Computed values

compound  symmetry  case  method  result
I4LiPbTl  P2_1/m  -  r²SCAN+rVV10  ΔE_hull 43 meV atom⁻¹; cohesive energy 2.71 eV atom⁻¹; mass per unit volume 5.88 g/cm³; E_form (SOC) -0.805 eV atom⁻¹
K2MgP2S6  P2_1/c  -  r²SCAN+rVV10 shifted to the HSE06 gap  zero-frequency electronic refractive index 2.08; electronic contribution to the dielectric constant 4.33; 589 nm refractive index 2.15; long-wavelength refractive-index anisotropy 0.180; 589 nm birefringence 0.198; V-number 22
Y4AsS2  C2/m  -  DFT-r2SCAN  bare intraband plasma frequency ħω_p 2.29 eV; smallest eigenvalue of the unscreened plasma frequency tensor 2.13 eV; lowest-energy plasmon 15.23 eV; αs (opaque sample) 56 %; visible transmittance T_vis at a film thickness of 10 nm 48 %; spectral width of the indefinite-permittivity range 0.00 eV
GeMgRh  P4/nmm  -  DFT-r2SCAN  R at λ = 450 nm 48 %; R at λ = 550 nm 49 %; R at λ = 633 nm 51 %; R at λ = 650 nm 51 %
ErIrSi  Pnma  -  DFT-r2SCAN  ρλ along the worst axis 37.4 ×10⁻¹⁶ Ω m²
NaRaScSi2O7  P21/m  -  DFT-r2SCAN  ΔE_hull 1 meV atom⁻¹; cohesive energy 6.15 eV atom⁻¹; mass per unit volume 4.66 g/cm³; E_form (SOC) -3.167 eV atom⁻¹
CsCuSe2Zn  Cmme  -  r²SCAN+rVV10  atomic volume 26.7 Å^3/atom
CeNa2Rb2S4  C2/m  -  DFT-HSE06  calculated Eg (direct) 2.31 eV; calculated band gap including spin-orbit coupling 2.06 eV; calculated direct band gap with SOC 2.22 eV
Ba3ZnIrO6  C2/c  -  DFT-r2SCAN  bulk modulus 98 GPa
Na3Sb2Te6Y  C2/m  -  r²SCAN+rVV10  enthalpy of formation -0.88 eV atom⁻¹
C7H6N4O4  P-1  -  r²SCAN+rVV10  ΔE_hull 545 meV atom⁻¹; cohesive energy 4.75 eV atom⁻¹; mass per unit volume 1.78 g/cm³
Cl3Cs2K  P-3m1  -  r²SCAN+rVV10 shifted to the HSE06 gap  threshold energy for direct absorption of 1 per micrometer 6.33 eV; calculated absorption onset energy minus bandgap 0.04 eV; threshold energy for direct absorption of 10 per micrometer 6.80 eV; direct optical absorption coefficient α at λ = 589 nm 0.00 per μm; ideal solar cell efficiency η (thickness L = 0.5 μm, direct absorption) 0.0 %
Sr2Ag12Al5  R-3m  -  DFT-r2SCAN  4d orbital population per Ag atom (occupied states) 9.8; centroid of the occupied Ag 4d PDOS (EF = 0) -5.21 eV; 3p orbital population per Al atom (occupied states) 2.7; centroid of the occupied Al 3p PDOS (EF = 0) -3.35 eV
NaSr2CmTi4O12  P-42m  -  DFT-r2SCAN  cohesive energy 6.40 eV atom⁻¹; mass per unit volume 5.92 g/cm³; total magnetization 7 μB per formula unit; E_form (SOC) -3.329 eV atom⁻¹
Sr2Cu2Zn15  R-3m  -  DFT-r2SCAN  average atomic basin volume of strontium from Bader analysis 18.2 Å³; average atomic basin volume of copper from Bader analysis 15.0 Å³; average atomic basin volume of zinc from Bader analysis 16.1 Å³
BaGa3LaO7  Cmm2  -  DFT-r2SCAN  main component Vzz of the EFG tensor at Ba -12.0 ×10²¹ V/m²; (Vxx − Vyy)/Vzz at the Ba site 0.53; magnitude of the Ba quadrupole coupling constant 68.5 MHz; highest-frequency Ba NQR line 35.8 MHz; main component Vzz of the EFG tensor at La -21.8 ×10²¹ V/m²; (Vxx − Vyy)/Vzz at the La site 0.33
MgO9Sr3Ta2  P-3m1  -  GW (G0W0@r²SCAN)  calculated energy band gap 5.60 eV
Ag2AlMg  P4/mmm  -  DFT-r2SCAN  imaginary dielectric function ε2 (interband only) at 3 eV 12; imaginary dielectric function ε2 (interband only) at 5 eV 2.2
AlCa2MoO6  P2_1/c  -  r²SCAN+U  magnetic polarization J 0.11 T
B2Ir5Mg2Mo  P4/mbm  -  DFT-r2SCAN  L* value 75; CIELAB red-green coordinate a* 1; b* coordinate in CIELAB colour space -3; CIELAB chroma C* 3
C3H12B5NO10  P-1  -  r²SCAN+rVV10  average atomic basin volume of carbon from Bader analysis 9.9 Å³; average atomic basin volume of hydrogen from Bader analysis 3.8 Å³; average atomic basin volume of boron from Bader analysis 1.5 Å³; average atomic basin volume of oxygen from Bader analysis 17.0 Å³; average atomic basin volume of nitrogen from Bader analysis 12.7 Å³
Mg6GaAl  Amm2  -  DFT-r2SCAN  optical absorption per unit volume of a small spherical particle in water between 400 and 700 nm 4.8 μm²/μm³; optical absorption per unit volume of a small spherical particle in water between 700 and 1350 nm 1.4 μm²/μm³
O2RbTm  R-3m  -  DFT-r2SCAN  basal-plane hole effective mass 1.7 m₀; hole eff. mass (c direction) 3.3 m₀
FeSn2  C2/m  119Sn Mössbauer spectrum  DFT-r2SCAN  ⟨δ⟩ relative to CaSnO3 or SnO2 2.32 mm/s